Calculated properties

Formula & Space group & Case & Theory & Lowest optical phonon at the zone centre (negative if imaginary) [cm⁻¹] \\
\hline
HfV₃P₂ & I4mm, no. 107 & biaxially strained by +0.75% in the (110) plane & PET-OMAD-S (machine-learned potential) & 122.5 \\
NbNi₅ & Cmmm, no. 65 & - & PBEsol & 163.4 \\